Computed values

DyTcFe in Imma, (123) surface | DFT-r2SCAN | E_vac − EF: 3.27 eV
AgAsSe in Pnma | r2SCAN+rVV10 | net magnetic moment μ: 0.00 μB per atom
gadolinium sesquichloride in C2/m | DFT-r2SCAN | phonon mean free path at 50% cumulative lattice thermal conductivity at 300 K (BTE, r2SCAN): 27.8 nm | Γ_4ph/Γ_total of heat-carrying phonons at 300 K (r2SCAN, BTE): 6.7 %
BaY2(SeO3)4 in P-1, gap: HSE06, wavelength: 589, thickness: 500 | DFT-r2SCAN | calculated Kane parameter Ep for the transition across the lowest direct bandgap: 0.56 eV
CsO3Pd2 in R-3m | DFT-r2SCAN | compression modulus: 68 GPa
magnesium scandium selenide spinel | DFT-r2SCAN | V/N: 24.9 Å3/atom
BaI4Li2 in Cccm | DFT-r2SCAN | compression modulus: 17 GPa
ordered CuAlSe0.5S1.5 in C2 | r2SCANh | E_form: -0.97 eV/atom